Within ωB97X-D3(BJ), a reaction intermediate along the gas-phase insertion pathway from HfCl₄ and SiF₂ to Hf(SiClF₂)Cl₃ (2S+1 = 1, both reactant-side and product-side bonds present) is found to have a r(Hf–Cl) of the scissile bond of 2.63 angstrom, a Mayer bond order (MBO) of the Hf–Cl bond cleaved during the reaction of 0.45, a separation of the hafnium and silicon atoms between which the reaction forms a bond of 3.01 angstrom, a Mayer bond order for the hafnium–silicon bond established in the course of the reaction of 0.04, a separation of the silicon and chlorine atoms between which the reaction forms a bond of 2.28 angstrom and a Mayer bond order for the silicon–chlorine bond established in the course of the reaction of 0.79.